Simulation summary

| crystal | space group | theory | calculated band gap [eV] |
|---|---|---|---|
| N$_{2}$TiZn | Cc | HSE06 | 3.01 |